Sr$_4$Ti$_3$O$_{10}$ [I4/mmm], substitutional magnesium on the titanium site (Mg$_{\mathrm{Ti}}$)
functional: the study of a defect (r2SCAN, against HSE06's band edges, with one trapped carrier's self-interaction removed)
defect formation energy (DFE) with E$_F$ at the center of the band gap, under defect-favoring growth conditions: 0.20 eV

V5GeSi2 [I4/mcm], (111) surface
functional: DFT-r2SCAN
workfunction: 4.21 eV